DFT results

## Al1 Ga2 N1 P2 [Imm2], (001) in-plane biaxial strain of -3%
PBEsol on HSE06 bands + spin-orbit coupling results
remark: doubtful
mean mobility of holes parallel to the strained plane at 300 K: 198.0 cm²/(V s)

## ordered Hf₀.₅Ti₀.₅S₂ [P-3m1], (0001) in-plane biaxial strain of +1.2%
PBEsol on HSE06 bands + spin-orbit coupling results
remark: doubtful
mean mobility of holes parallel to the strained plane at 300 K: 14.11 cm²/(V s)

## ScInN2 [I41/amd], +1.5% biaxial strain in the (001) plane
PBEsol on HSE06 bands + spin-orbit coupling results
remark: doubtful
mean mobility of holes parallel to the strained plane at 300 K: 112.1 cm²/(V s)
hole mobility perpendicular to the strained plane at 300 K: 5.745 cm²/(V s)